When substitutional Si on the Ti site in an a-HfO2/a-SiO2 stack between TiN(001) electrodes with an excess of 1.7 O per nm² (in the electrode's outer plane at interface 1 (with the amorphous HfO2), at a site bonded to 5 N + 1 O, 8.6×10¹³ per cm²) is calculated with LAK (remark: one site in one model; only its sign was checked against measurements), the ΔSBH for electrons (positive = increase in effective work function) is -0.10 eV.
We ran r2SCAN on TiN(001)/m-HfO2(010)/TiN(001) stack with 7.5 excess O nm⁻² and an interstitial F (2.4 Å into the electrode, measured from interface 1, 9.4×10¹³/cm²) (remark: one site in one model; the defect moves or rebonds away from this site; includes a wider rearrangement of the stack; only its sign was checked against measurements) and found that its ΔSBH for electrons (positive = increase in effective work function) is 0.02 eV.